First-principles data

| Crystal | Case | Functional | Remark | Result |
|---|---|---|---|---|
| unsupported 2-cation-layer (010) slab cleaved from ferroelectric o-ZrO2 (Pca21) | polar axis c, with 2 H2O taken up on each face per 27 Å² cell | r2SCAN+rVV10 | the same calculation in HSE06 missed its lab check; sensitive to the arrangement of H; the k-mesh can miss a band edge | ionization energy from the bulk VBM averaged over both surfaces 7.01 eV |
| slab model of the tetragonal Hf0.5Zr0.5O2 (101) surface (P42/nmc, free-standing, 5 cation layers) | indexed on a 3.6 × 3.6 × 5.2 Å cell, Hf and Zr in alternate planes, with 1 NH3 taken up on each face per 45 Å² cell | r2SCAN+rVV10 | the same calculation in HSE06 missed its lab check; it may have no barrier to the lower form; sensitive to the arrangement of H; only metastable; the k-mesh can miss a band edge | E_vac − E_VBM(bulk) on the side with the higher vacuum level 6.30 eV; bulk-based ionization potential (IP) of the surface with lower E_vac 6.10 eV |